{"compound": "YSc2Se3", "space_group": "Immm", "method": "r2SCAN meta-GGA", "ρ × λ (worst axis) [×10⁻¹⁶ Ω m²]": 20.3}
{"compound": "CaZn2Ge2", "space_group": "P4/nmm", "method": "r2SCAN meta-GGA", "ρ × λ (worst axis) [×10⁻¹⁶ Ω m²]": 132}
{"compound": "La2RhGa3", "space_group": "Fmmm", "method": "r2SCAN meta-GGA", "ρ × λ (worst axis) [×10⁻¹⁶ Ω m²]": 36.9}
{"compound": "TaNb2Mo", "space_group": "P4/mmm", "method": "r2SCAN meta-GGA", "ρ × λ (worst axis) [×10⁻¹⁶ Ω m²]": 5.64}
{"compound": "Sc2Ru5B4", "space_group": "Pbam", "method": "r2SCAN meta-GGA", "ρ × λ (worst axis) [×10⁻¹⁶ Ω m²]": 74.0}
{"compound": "Sc3Sb2Te", "space_group": "P63/mmc", "method": "r²SCAN+rVV10", "ρ × λ (worst axis) [×10⁻¹⁶ Ω m²]": 162}
{"compound": "La5Sn3O", "space_group": "P63/mcm", "method": "r2SCAN meta-GGA", "ρ × λ (worst axis) [×10⁻¹⁶ Ω m²]": 53.8}
{"compound": "Pd3Pt4Sb", "space_group": "I4/mmm", "method": "r2SCAN meta-GGA", "ρ × λ (worst axis) [×10⁻¹⁶ Ω m²]": 17.3}
{"compound": "Ti2TaC3", "space_group": "Pnma", "method": "r2SCAN meta-GGA", "ρ × λ (worst axis) [×10⁻¹⁶ Ω m²]": 13.2}
{"compound": "Sr2Pd3Ge5", "space_group": "Ibam", "method": "r2SCAN meta-GGA", "ρ × λ (worst axis) [×10⁻¹⁶ Ω m²]": 26.8}
{"compound": "LaZn11Ge", "space_group": "C2/m", "method": "r2SCAN meta-GGA", "ρ × λ (worst axis) [×10⁻¹⁶ Ω m²]": 18.6}
{"compound": "La4YSn3", "space_group": "I4/mcm", "method": "r2SCAN meta-GGA", "ρ × λ (worst axis) [×10⁻¹⁶ Ω m²]": 41.2, "spin polarization of the current [%]": 10}